Simulation summary

At the r2SCAN level, Zr₃NiAl₂N (Fd-3m) (temperature: 300) shows a τ_4ph⁻¹/τ_tot⁻¹ for heat-carrying modes (r2SCAN-BTE, T = 300 K) of 2.4 % and a mean free path above which phonons carry half of the heat at 300 K (Boltzmann transport, r²SCAN) of 74.8 nm.

According to r2SCAN, CoPtSi (F-43m) has a formation energy of -0.5 eV atom⁻¹.

At the r2SCAN level, Na₄Li₈Sn₃P (Pm-3m) shows a photon-energy span of the optically clear window above the lowest-lying plasmon mode of 0.00 eV, an energy width of the hyperbolic regime of 0.00 eV, a C*ab of 32, a CIE 1976 lightness (L*) of 40, an a* of 7 and a b* of -31.

At the ensemble Monte Carlo (on r²SCAN's valleys corrected by HSE06) level, Zn₃GaAsS₃ (Pmm2) (bands: hse06, direction: fastest, kelvin: 300, field: 100, length: 50) shows a maximum of the electron velocity–field curve of 1.69 10⁷ cm/s, an electric field to reach 90% of the maximum electron drift velocity of 38 kV/cm, a drop in electron drift velocity from its peak to its value at twice the peak field of 19 %, an electron drift velocity under an applied field of 100 kV/cm of 1.45 10⁷ cm/s, an ensemble-averaged electron energy at a field strength of 100 kV/cm of 0.513 eV and an average electron velocity over the first 50 nm at 100 kV/cm of 2.41 10⁷ cm/s.

According to HSE06, MgZn₂N₂ (Pmma) has a net magnetization of 0.0 μ_B/atom.

At the r²SCANh level, Ba₂SrCa₂Ge₂N₆ (C2/c) shows a formation energy of -0.8 eV atom⁻¹.

According to an index that was given by hand, Nb₂Mn₃Ni (P6₃/mmc) (gap: HSE06) (remark: with an index that was given by hand) has a best focus (BF) difference between two pitches on the photomask of 7.2 nm, a thickness needed to block 193 nm light to OD 3 of 45 nm, a dense-line contrast of the mask of 94.0 %, a Re(ñ) of the film at 193 nm of 1.80 and a film extinction coefficient at 193 nm of 2.34.

At the r2SCAN level, Li4RhH4 (I4/m) shows a formation energy of -0.5 eV atom⁻¹.

At the HSE06 with independent particles, at 589 nm level, Cd₂TaNbO₆ (P3) (wavelength: 589) shows a refractive index n at 589 nm from the HSE06 band structure (below the direct band gap) of 2.12 and a birefringence Δn at 589 nm from the HSE06 band structure (for a photon energy below the direct gap) of 0.162.

According to r2SCAN, ThCuPSe (P3m1) has a G of 36 GPa and a Young's modulus E of 93 GPa.

According to AMSET without the carriers' screening of phonons (r²SCAN's bands fitted to HSE06's, with spin-orbit coupling), AgZnAuSiTe₄ (I-4) (temperature: 300, bands: hse06, carriers: electrons, doping: 19) has a μe (AMSET, 300 K) of 830 cm² V⁻¹ s⁻¹, an AMSET electron mobility along the second-best axis at 300 K of 786 cm² V⁻¹ s⁻¹, a relative contribution of polar optical phonons to electron scattering in the pure crystal at 300 K of 94 %, a polar optical phonon scattering rate of electrons in the pure crystal at 300 K of 16.4 per ps, an AMSET carrier mobility at an n-type doping level of 10¹⁹ cm⁻³ and T = 300 K of 347 cm² V⁻¹ s⁻¹ and an AMSET n-type conductivity at 300 K for n = 10¹⁹ cm⁻³ of 556 S/cm.

According to r²SCAN+rVV10, MoO₃ (C2/m) has a formation energy of -2.0 eV atom⁻¹. Experiment gives MoO3 (orthorhombic, Pnma) a formation enthalpy of -745 kJ/mol (298 K).